| Formula | Case | Theory | Result |
|---|---|---|---|
| initially clean Cu(111) surface with N at a coverage of 6.1 × 10¹⁴ cm⁻² | recoil ejection of N from the surface, N sitting 0.16 Å below the top atom, 4-fold coordinated to substrate Cu, one run after a 6.124 eV kick straight out along the normal, lateral cell area 0.66 nm², 0 K | r2SCAN molecular dynamics | instantaneous E_k of N in the surface-normal direction at 86.74 fs 0.35 eV; instantaneous E_k of N in the surface-normal direction at 109.2 fs 0.31 eV |
| freestanding 1L h-BN | recoil ejection of N from the surface, cell 4.06 nm², 0 K, highest N in the slab (3 N-B bonds to the surface) recoiling with 20.71 eV at 25° from the outward normal, azimuth random and open, single trajectory | r2SCAN molecular dynamics | instantaneous E_k of N in the surface-normal direction at 39.62 fs 1.86 eV; instantaneous E_k of N in the surface-normal direction at 49.08 fs 1.57 eV |